First-principles data

DFT (r2SCAN) predicts that BaCaNi2Ru2Ge4 in C222 has an average bond length from Ba to its 16 closest atoms of 3.394 angstrom.